Computed values

BaTi$_2$O$_5$ (barium dititanate) (No. 12) | HSE | electronic part of the relative permittivity (ε$_{el}$) 4.67 | n 2.16 | birefringence Δn 0.105 | electronic zero-frequency reflectivity R(0) 0.135 | electronic dipole polarizability 13.4 Å³ per formula unit
LiNO3·3H2O (Cmcm) | HSE | electronic part of the relative permittivity (ε$_{el}$) 2.14 | n 1.46 | birefringence Δn 0.154 | electronic zero-frequency reflectivity R(0) 0.035 | electronic dipole polarizability 7.97 Å³ per formula unit; vs measured: refractive index 1.365 (single crystal, at 589 nm, least principal value)
Co2Si(P2O7)2 (C2/c) | HSE | electronic part of the relative permittivity (ε$_{el}$) 2.63 | n 1.62 | birefringence Δn 0.021 | electronic zero-frequency reflectivity R(0) 0.056 | electronic dipole polarizability 21.1 Å³ per formula unit
CaWON$_2$ (No. 1) | r²SCAN | electronic part of the relative permittivity (ε$_{el}$) 8.79 | ionic part of the relative permittivity 44.7 | n 2.96 | birefringence Δn 0.310 | electronic zero-frequency reflectivity R(0) 0.246 | electronic dipole polarizability 10.5 Å³ per formula unit
Zn$_2$Ti$_3$O$_8$ (No. 12) | r²SCAN | electronic part of the relative permittivity (ε$_{el}$) 5.14 | ionic part of the relative permittivity 55.7 | n 2.27 | birefringence Δn 0.397 | electronic zero-frequency reflectivity R(0) 0.150 | electronic dipole polarizability 20.0 Å³ per formula unit
La$_3$GaO$_6$ (No. 36) | HSE | electronic part of the relative permittivity (ε$_{el}$) 3.78 | n 1.94 | birefringence Δn 0.022 | electronic zero-frequency reflectivity R(0) 0.103 | electronic dipole polarizability 18.1 Å³ per formula unit
K$_2$In$_2$B$_2$P$_4$O$_{16}$(OH)$_2$ (No. 2) | r²SCAN | electronic part of the relative permittivity (ε$_{el}$) 2.58 | ionic part of the relative permittivity 3.89 | n 1.61 | birefringence Δn 0.017 | electronic zero-frequency reflectivity R(0) 0.054 | electronic dipole polarizability 29.7 Å³ per formula unit
TiSi2-type RuAl$_2$ | r²SCAN | electronic part of the relative permittivity (ε$_{el}$) 19.5 | ionic part of the relative permittivity 23.8 | n 4.42 | birefringence Δn 0.424 | electronic zero-frequency reflectivity R(0) 0.398 | electronic dipole polarizability 8.47 Å³ per formula unit